Simulation summary

1. Sc2Bi (I4/mmm): DFT (r2SCAN) crystallographic density Dx 6.84 g cm⁻³, energy relative to competing phases 184 meV per atom, cohesive energy Ec 3.92 eV atom⁻¹, D(EF) 0.79 per eV per atom
2. RbCoBr3 (R-3c): r2SCAN+rVV10 crystallographic density Dx 4.66 g cm⁻³, energy relative to competing phases 40 meV per atom, cohesive energy Ec 3.21 eV atom⁻¹
3. monoclinic HI (C2/c): r2SCAN+D4 crystallographic density Dx 3.63 g cm⁻³ [lab value: HI (phase not stated): density 3.58 g/cm³ (corrected to 0 K)]
4. hexagonal Ta5Ti2B4N5 (P-6m2): DFT (r2SCAN) crystallographic density Dx 11.78 g cm⁻³, energy relative to competing phases 144 meV per atom, cohesive energy Ec 7.30 eV atom⁻¹, D(EF) 0.37 per eV per atom
5. orthorhombic In4NiLa (Cmcm): DFT (r2SCAN) crystallographic density Dx 7.91 g cm⁻³, energy relative to competing phases -26 meV per atom, cohesive energy Ec 3.52 eV atom⁻¹, D(EF) 0.37 per eV per atom
6. rhombohedral FeAgF4 (R-3): DFT (r2SCAN) crystallographic density Dx 5.05 g cm⁻³, cohesive energy Ec 3.92 eV atom⁻¹
7. CaAu2Be2 (I4/mmm): DFT (r2SCAN) crystallographic density Dx 8.87 g cm⁻³, energy relative to competing phases 131 meV per atom, cohesive energy Ec 3.64 eV atom⁻¹, D(EF) 0.37 per eV per atom
8. trigonal LaRb3F6 (P-3m1): DFT (r2SCAN) crystallographic density Dx 4.09 g cm⁻³, energy relative to competing phases 50 meV per atom, cohesive energy Ec 4.65 eV atom⁻¹